substitutional F at the O site in amorphous InGaZnO4, Fermi level at the conduction band minimum, against ½F2 and ½O2 / HISS (remark: a learned potential made the glass; not checked against measurements; some sites trap no further electrons; some of its traps are shallow in r2SCAN, and may ionise in a larger cell) / σ(E_f) over sites, q = -1 0.80 eV
amorphous indium gallium zinc oxide (In:Ga:Zn = 2:1:2 in atomic ratio) with interstitial oxygen, Fermi level at the conduction band minimum, against ½O2 / HISS (remark: a learned potential made the glass; not checked against measurements, and a related check on crystals missed) / σ(E_f) over sites, q = 0 0.26 eV / σ(E_f) over sites, q = -2 0.39 eV
O_i defect in amorphous Ga-Zn oxide, cation ratio Ga:Zn = 1:5, Fermi level at the conduction band minimum, against ½O2 / HSE06 hybrid DFT (remark: a learned potential made the glass; not checked against measurements, and a related check on crystals missed) / σ(E_f) over sites, q = 0 0.14 eV / σ(E_f) over sites, q = -2 0.20 eV
interstitial H in amorphous Ga-Zn oxide (Ga:Zn = 1:1), Fermi level at the conduction band minimum, against ½H2 / HSE06 (relaxed in HSE06) (remark: a learned potential made the glass; not checked against measurements) / σ(E_f) over sites, q = +1 0.21 eV / standard deviation of the formation energy over sites in charge state -1 (only hydride configurations counted for charge -1) 0.34 eV
F on O's site in amorphous In-Ga oxide (In:Ga = 1:5), Fermi level at the conduction band minimum, against ½F2 and ½O2 / HISS (remark: a learned potential made the glass; not checked against measurements) / σ(E_f) over sites, q = +1 0.52 eV
N on O's site in amorphous Ga2O3, Fermi level at the conduction band minimum, against ½N2 and ½O2 / HISS (remark: a learned potential made the glass; not checked against measurements, and a related check on crystals missed) / σ(E_f) over sites, q = +1 0.42 eV / σ(E_f) over sites, q = -1 0.33 eV
an O vacancy in amorphous In-Ga-Zn oxide (In:Ga:Zn = 2:1:1), Fermi level at the conduction band minimum, against ½O2 / DD-PBE0 (remark: a learned potential made the glass; not checked against measurements; some of its traps are shallow in r2SCAN, and may ionise in a larger cell) / σ(E_f) over sites, q = 0 0.40 eV
N_O defect in a-In-Ga-Zn-O with a cation ratio of In:Ga:Zn = 1:1:4, Fermi level at the conduction band minimum, against ½N2 and ½O2 / DD-PBE0 (remark: a learned potential made the glass; not checked against measurements, and a related check on crystals missed; a single hole may be bound too weakly) / σ(E_f) over sites, q = 0 0.18 eV
amorphous indium gallium zinc oxide (In:Ga:Zn = 1:3:2 in atomic ratio) with interstitial oxygen, Fermi level at the conduction band minimum, against ½O2 / r2SCAN meta-GGA (remark: a learned potential made the glass; not checked against measurements, and a related check on crystals missed) / σ(E_f) over sites, q = 0 0.19 eV / σ(E_f) over sites, q = -2 0.35 eV
H_O (one H on an O site) in amorphous In2O3, Fermi level at the conduction band minimum, against ½O2 and ½H2 / r2SCAN meta-GGA (remark: a learned potential made the glass; not checked against measurements; only 7 of 21 sites gave a value; some of its traps are shallow in r2SCAN, and may ionise in a larger cell) / σ(E_f) over sites, q = -1 0.46 eV
one H sitting in an O vacancy of amorphous In-Ga oxide having In:Ga = 1:1, Fermi level at the conduction band minimum, against ½O2 and ½H2 / HSE06 (relaxed in HSE06) (remark: a learned potential made the glass; not checked against measurements; some of its traps are shallow in r2SCAN, and may ionise in a larger cell) / σ(E_f) over sites, q = -1 0.47 eV
Cl_i defect in amorphous In-Ga oxide, cation ratio In:Ga = 3:1, Fermi level at the conduction band minimum, against ½Cl2 / HSE06 (relaxed in HSE06) (remark: a learned potential made the glass; not checked against measurements) / σ(E_f) over sites, q = -1 0.27 eV
an O vacancy in amorphous In-Ga-Zn oxide (In:Ga:Zn = 2:3:1), Fermi level at the conduction band minimum, against ½O2 / HSE06 (relaxed in HSE06) (remark: a learned potential made the glass; not checked against measurements; some of its traps are shallow in r2SCAN, and may ionise in a larger cell) / σ(E_f) over sites, q = 0 0.47 eV
O vacancy holding two H in amorphous In-Zn oxide (In:Zn = 1:2), Fermi level at the conduction band minimum, against ½O2 and ½H2 / HSE06 (relaxed in HSE06) (remark: a learned potential made the glass; not checked against measurements) / σ(E_f) over sites, q = +2 0.29 eV / σ(E_f) over sites, q = 0 0.57 eV
an O vacancy in amorphous In-Ga-Zn oxide (In:Ga:Zn = 4:2:3), Fermi level at the conduction band minimum, against ½O2 / DD-PBE0 (remark: a learned potential made the glass; not checked against measurements; some of its traps are shallow in r2SCAN, and may ionise in a larger cell) / σ(E_f) over sites, q = 0 0.34 eV
interstitial Cl in amorphous In-Ga-Zn oxide (In:Ga:Zn = 1:2:1), Fermi level at the conduction band minimum, against ½Cl2 / r2SCAN meta-GGA (remark: a learned potential made the glass; not checked against measurements) / σ(E_f) over sites, q = -1 0.58 eV
interstitial H in amorphous In-Ga-Zn oxide (In:Ga:Zn = 4:1:1), Fermi level at the conduction band minimum, against ½H2 / r2SCAN meta-GGA (remark: a learned potential made the glass; not checked against measurements; some of its traps are shallow in r2SCAN, and may ionise in a larger cell) / σ(E_f) over sites, q = -1 0.37 eV
F on O's site in amorphous In-Zn oxide (In:Zn = 1:1), Fermi level at the conduction band minimum, against ½F2 and ½O2 / HISS (remark: a learned potential made the glass; not checked against measurements; some sites trap no further electrons) / σ(E_f) over sites, q = +1 0.26 eV
amorphous indium gallium zinc oxide (In:Ga:Zn = 5:1:6 in atomic ratio) with interstitial hydrogen, Fermi level at the conduction band minimum, against ½H2 / HSE06 (relaxed in HSE06) (remark: a learned potential made the glass; not checked against measurements; some of its traps are shallow in r2SCAN, and may ionise in a larger cell) / σ(E_f) over sites, q = -1 0.43 eV
amorphous indium gallium zinc oxide (In:Ga:Zn = 1:1:2 in atomic ratio) with interstitial hydrogen, Fermi level at the conduction band minimum, against ½H2 / HISS (remark: a learned potential made the glass; not checked against measurements) / σ(E_f) over sites, q = +1 0.24 eV / standard deviation of the formation energy over sites in charge state -1 (only hydride configurations counted for charge -1) 0.32 eV
F_O defect in a-In-Ga-Zn-O with a cation ratio of In:Ga:Zn = 5:1:3, Fermi level at the conduction band minimum, against ½F2 and ½O2 / HSE06 hybrid DFT (remark: a learned potential made the glass; not checked against measurements; some sites trap no further electrons) / σ(E_f) over sites, q = +1 0.45 eV
oxygen vacancy in amorphous indium–gallium–zinc oxide (In:Ga:Zn atomic ratio 1:4:1), Fermi level at the conduction band minimum, against ½O2 / DD-PBE0 (remark: a learned potential made the glass; not checked against measurements) / σ(E_f) over sites, q = +2 0.69 eV
N on O's site in amorphous In-Ga oxide (In:Ga = 1:2), Fermi level at the conduction band minimum, against ½N2 and ½O2 / HISS (remark: a learned potential made the glass; not checked against measurements, and a related check on crystals missed) / σ(E_f) over sites, q = +1 0.55 eV / σ(E_f) over sites, q = -1 0.48 eV
Cl_O defect in a-In-Ga-Zn-O with a cation ratio of In:Ga:Zn = 3:2:1, Fermi level at the conduction band minimum, against ½Cl2 and ½O2 / HSE06 (relaxed in HSE06) (remark: a learned potential made the glass; not checked against measurements; some of its traps are shallow in r2SCAN, and may ionise in a larger cell) / σ(E_f) over sites, q = -1 0.77 eV